First-principles data

formula & method & remark & result \\
\hline
R-3m Sb2Te2Se(0001) on P42/mnm GeO2(100) & r²SCAN+rVV10 with HSE06 band edges & - & valence-band edge of Sb$_2$Te$_2$Se above that of GeO$_2$ 4.10 eV; conduction-band edge of Sb$_2$Te$_2$Se above that of GeO$_2$ 0.562 eV \\
Fm-3m NbN(100) on Pm-3m KMgF3(100) & r²SCAN+rVV10 & this method failed a lab check: work of separation & separation work 0.627 J m⁻² \\
P-3m1 Cs2PtC2(10-10) on I-4 Cu2ZnSnS4(001), fit 3 & r²SCAN+rVV10 & - & separation work 0.818 J m⁻²; minimum distance across the interface d$_{min}$ 2.65 Å; interfacial dipole shift -2.49 eV \\
P63/mmc Zr(0001) on P63/mcm Y5Si3(0001) & r²SCAN+rVV10 & - & separation work 2.91 J m⁻²; minimum distance across the interface d$_{min}$ 2.83 Å; work function difference (Zr minus Y$_5$Si$_3$) 0.713 eV \\